Crystal; Case; Method; Remark; Result
one Ru atom on suspended single-layer 1H-TaS2 with one O substituting for S on the upper side; -; rev-vdW-DF2; the same calculation in r2SCAN+rVV10 missed its lab check; "E_b at the lowest-energy site, relative to the free atom (positive = bound) 6.56 eV; E_TS (through-sheet penetration, free atom = 0) -3.00 eV; adsorption energy at the most stable site relative to bulk Ru, negative if more stable than the bulk 0.60 eV; formation energy of the pass-through transition state, referenced to bulk Ru 4.17 eV; most favourable site energy, adatom on the perfect sheet taken as zero -1.26 eV; energy relative to an adatom on the pristine sheet at the transition state for passing through 2.30 eV"
amorphous In-Ga-Zn-O (In:Ga:Zn = 1:4:1); "O atom (neighbours Ga at 1.87 Å (which has 4 O), Zn at 2.01 Å (4 O), Ga at 2.26 Å (5 O), In at 2.36 Å (5 O); H at 2.28 Å; 2.28 Å from the defect) at interstitial H (charge 0; as H on metal; nearest metals Zn at 1.7 Å, Zn at 1.8 Å, Ga at 2.9 Å, Ga at 3.0 Å and In at 3.1 Å)"; HSE06 on r2SCAN geometries; "a learned potential made the glass; the structure isn't a minimum in HSE06; this form is never the stable one in HSE06"; "¹⁷O Fermi contact term -46.0 MHz; principal ¹⁷O hyperfine coupling constant of smallest magnitude -19.0 MHz; ¹⁷O hyperfine tensor eigenvalue of second-largest magnitude -19.0 MHz; principal ¹⁷O hyperfine coupling constant of largest magnitude -100 MHz"